* MgV4GaC2 [P-6m2]: LDA volume 12.0 Å³/atom